Compound  Case  Functional  Bader charge of O (ground state) [e]  Bader charge of O (with the core hole, counting its charge) [e]  Adsorbate's gain of Bader electrons with the core hole (which overstates the charge transfer)  Range of the initial-state O 1s shifts over the like atoms (highest less lowest) [eV]
hydroxylated (-111) surface of monoclinic HfO2 with 2.3 terminal and 2.3 bridging OH groups per nm²  O atom (bonded to C and Hf; one of 2 alike) of intact adsorbed Hf(OiPr)4, at a coverage of 0.57/nm²  r2SCAN on r2SCAN+rVV10 geometries  -1.23  -0.72  0.16  0.06